1. MgHg4STe4 (I-4m2): PET-OMat-S (machine-learned potential) (remark: without LO-TO splitting) highest phonon wavenumber at q = 0 (without LO–TO splitting) 258 cm⁻¹
2. VMo (Fd-3m): r2SCAN-L average DOS within approximately ±0.2 eV of the Fermi level 0.900 states/eV per atom, Fermi velocity averaged over the Fermi surface 5.014 10⁵ m/s
3. YScGe2O7 (C2), (001)-plane biaxial strain: -1.6%: DFT (PBEsol) average volume per atom 13 Å^3/atom
4. NbGa3 (I4/mmm), uniaxial strain ε = +1.6% along [001]: r2SCAN meta-GGA (remark: doubtful) ab-plane electron-phonon resistivity at room temperature 25.78 uOhm cm, phonon-induced electrical resistivity in the c direction at room temperature 25.84 uOhm cm, electron-phonon mass enhancement parameter λ 0.113, electron MFP at room temperature 27.31 nm
5. Rb2CaThTe4 (P2/m): optB88-vdW formation enthalpy -1.4 eV/atom
6. Ba2CrNbSO5 (I4mm): SevenNet-0 (machine-learned potential) (remark: not the ground state) lowest ω_opt(Γ) (< 0 if imaginary) 70.01 cm⁻¹
7. V6Al2C (Immm): DFT (PBEsol) calculated band-gap energy 0.0 eV
8. In2STe2 (I41md): DFT-LDA formation enthalpy -0.3 eV/atom
9. Ba2AgAuAsP (Cm): PET-OMat-S (machine-learned potential) polycrystalline shear modulus in the Voigt-Reuss-Hill approximation 29.07 GPa, Young's modulus (Voigt–Reuss–Hill average) 73.44 GPa, max. Γ phonon freq. (computed cell) 238.2 cm⁻¹, energy of mixing ΔE_mix (reference states: Ba2Ag2AsP and Ba2Au2AsP, both in space group P-6m2) 1.773 meV/atom, νH 0.263, longitudinal sound velocity vl (polycrystalline) 3.619 km s⁻¹
10. Mn (R-3m), (0001)-plane biaxial strain: -1%: HSE06 hybrid DFT lowest ω_opt(Γ) (< 0 if imaginary) 62.05 cm⁻¹
11. Hf4CB3 (Pm-3m): r2SCAN meta-GGA average volume per atom 14 Å^3/atom
12. TaGe (I41/amd): mBEEF formation enthalpy 0.0 eV/atom
13. HgMg3Te2Se2 (Cmm2): MACE-MPA-0 (machine-learned potential) bulk modulus B0 37 GPa
14. WPtHg (P4/nmm): rev-vdW-DF2 (remark: doubtful: it includes the strain energy of another functional's geometry) formation enthalpy 0.0 eV/atom
15. Cu4Zn2SiGeS8 (Pm): r2SCAN+rVV10 average volume per atom 18 Å^3/atom
16. Cu3AuI4 (P-43m): DFT-LDA (remark: doubtful: it includes the strain energy of another functional's geometry) energy of mixing ΔE_mix (reference states: CuI and AuI, both in space group F-43m) 6.658 meV/atom
17. SrCaPt2Ga (Imm2), (010)-plane biaxial strain: -1%: DFT (PBEsol) average volume per atom 22 Å^3/atom
18. RbInO2 (R-3m): r2SCAN+rVV10 formation enthalpy -1.8 eV/atom
19. SnCl3Br (Pmn21): rVV10 lowest ω_opt(Γ) (< 0 if imaginary) 25.58 cm⁻¹
20. Ge5Si3C6 (Cm): DFT (PBEsol) formation enthalpy 0.4 eV/atom
21. SrCu2SiSe4 (I-42m): DFT (PBEsol) lowest ω_opt(Γ) (< 0 if imaginary) 30.70 cm⁻¹
22. W2SiGe3 (C2), same cell size and shape as Ti2SiGe3: WC average DOS within approximately ±0.2 eV of the Fermi level 0.379 states/eV per atom
23. Mo2GeSi3 (Amm2): DFT (PBEsol) (remark: without LO-TO splitting) highest phonon wavenumber at q = 0 (without LO–TO splitting) 409 cm⁻¹
24. NiAs-type TiS, (10-10)-plane biaxial strain: -0.8%: r2SCAN+rVV10 Fermi velocity averaged over the Fermi surface 2.815 10⁵ m/s, E_strained − E_unstrained 1.611 meV/atom, average in-plane stress (σxx + σyy)/2 (tensile > 0) -2.146 GPa